Computed values

A (100)-oriented film of Mn<sub>5</sub>Ge (about 7 Å thick, with Cu for the outermost Mn) was studied in HSE12s, where its average DOS within approximately ±0.2 eV of the Fermi level equals 0.330 states/eV per atom, its spin polarization near E<sub>F</sub> equals -20.77 % and its largest on-site spin moment equals 4.452 Bohr magnetons.
the SrPt<sub>2</sub>Ge (10-10) surface (P6<sub>3</sub>/mmc) (3.8 Å film) was studied in DFT (PBEsol) (remark: doubtful), where its average DOS within approximately ±0.2 eV of the Fermi level equals 0.882 states/eV per atom.